DFT results

DFT-PBE predicts that hexagonal intermetallic ZrNiAl(10-10) (space group P-62m) (11.9 Å film) has a surface energy γ of 2.09 J m-2.

DFT-PBE predicts that the (010) surface of orthorhombic zirconium ruthenium tungsten silicide (Zr3RuW2Si3) (space group Amm2) (6.1 Å film) has a surface energy γ of 2.57 J m-2.

DFT-r2SCAN gives the (001) surface of MnAu2 (space group I4/mmm) (4.3 Å film) (remark: doubtful: it includes the strain energy of another functional's geometry) a surface energy γ of 1.18 J m-2.

DFT-PBEsol gives hexagonal intermetallic MnCo(11-20) (space group P-6m2) (6.1 Å film) (remark: doubtful) a surface energy γ of 3.26 J m-2.

PET-OMat-S (machine-learned potential) gives orthorhombic Ta2AsP(100) (space group Imm2) (6.8 Å film) a surface energy γ of 2.30 J m-2.

DFT-r2SCAN gives the (010) surface of orthorhombic hafnium titanium sulfide (HfTiS4) (space group Cmmm) (8.4 Å film) a surface energy γ of 0.21 J m-2.

optB86b-vdW gives the (001) surface of δ′-Ti2N (space group I41/amd) (8.8 Å film) (remark: doubtful: it includes the strain energy of another functional's geometry) a surface energy γ of 2.19 J m-2.

DFT-PBEsol predicts that the (110) surface of OsRuAl4 (space group C2/m) (5.9 Å film) has a surface energy γ of 2.55 J m-2.